{"formula": "GeS2", "sg": "Fdd2", "case": "Bi at the Ge position (site 1 of 2), site fraction 1/12", "xc": "r2SCAN+D3(BJ)", "remark": "doubtful: it includes the strain energy of another functional's geometry", "substitutional energy [eV]": 1.27}
{"formula": "Pt3Ag", "sg": "P-6m2", "case": "Au at the Ag position, site fraction 1/9", "xc": "rev-vdW-DF2", "remark": "doubtful: it includes the strain energy of another functional's geometry", "substitutional energy [eV]": 0.04}
{"formula": "CaPtGe", "sg": "P31m", "case": "Sn at the Ge position, site fraction 1/9", "xc": "MACE-MPA-0 (machine-learned potential)", "substitutional energy [eV]": -0.17}
{"formula": "A15 Ti3Pt", "case": "vanadium at the Pt position, site fraction 1/8", "xc": "BEEF-vdW", "remark": "doubtful: it includes the strain energy of another functional's geometry", "substitutional energy [eV]": 2.95}
{"formula": "SrBi2Al2O7", "sg": "R32", "case": "Ge at the Al position, site fraction 1/8", "xc": "SevenNet-l3i5 (machine-learned potential)", "substitutional energy [eV]": 3.26}
{"formula": "Cd3Sn4HgTe8", "sg": "C2/m", "case": "In at the Sn position (site 1 of 2), site fraction 1/8", "xc": "r²SCAN", "substitutional energy [eV]": -0.41}
{"formula": "TeAsI", "sg": "C2/m", "case": "Sb at the As position, site fraction 1/12", "xc": "r2SCAN+D3(BJ)", "substitutional energy [eV]": -0.38}
{"formula": "ZrGeO4", "sg": "I41/a", "case": "Pd substituting for Ge, 1 in 4", "xc": "LDA", "remark": "doubtful: it includes the strain energy of another functional's geometry", "substitutional energy [eV]": 5.24}
{"formula": "NaScIn2Cl6", "sg": "R3", "case": "Te at the Cl position (next to 1 Na and 1 Sc), site fraction 1/18", "xc": "GGA-PBEsol", "substitutional energy [eV]": 2.49}
{"formula": "SnSi7", "sg": "I-42m", "case": "Ga at the Sn position, site fraction 1/4", "xc": "r²SCAN", "substitutional energy [eV]": 0.16}
{"formula": "Mg5Rh2Pt", "sg": "Pbam", "case": "Ni at the Pt position, site fraction 1/4", "xc": "r2SCAN+rVV10", "substitutional energy [eV]": 1.78}
{"formula": "Cd6HgSeTe6", "sg": "R3m", "case": "Sb at the Te position (site 4 of 6), site fraction 1/18", "xc": "MS-PBEl", "remark": "doubtful: it includes the strain energy of another functional's geometry", "substitutional energy [eV]": 1.07}
{"formula": "RuAl2", "sg": "I4/mmm", "case": "Zr substituting for Ru, 1 in 9", "xc": "MACE-MPA-0+D3(BJ) (machine-learned potential)", "substitutional energy [eV]": 2.48}
{"formula": "Heusler Co2MnGa", "sg": "Fm-3m", "case": "Mg substituting for Mn, 1 in 8", "xc": "r²SCAN", "substitutional energy [eV]": 1.33}
{"formula": "Ru5CuAl6", "sg": "C2/m", "case": "Pb at the Al position (next to 6 Al, 2 Cu and 6 Ru), site fraction 1/12", "xc": "GGA-PBEsol", "substitutional energy [eV]": 2.94}
{"formula": "Ti3Rh2In3", "sg": "P-62m", "case": "Nb at the Ti position, site fraction 1/9", "xc": "r²SCAN", "substitutional energy [eV]": 0.84}